compound & space group & theory & remark & energy relative to the P-4m2 order [meV/atom] \\
\hline
Cd$_{4}$S$_{2}$SeTe & I$\bar{4}$2m & B3LYP & doubtful: it includes the strain energy of another functional's geometry & -3.156 \\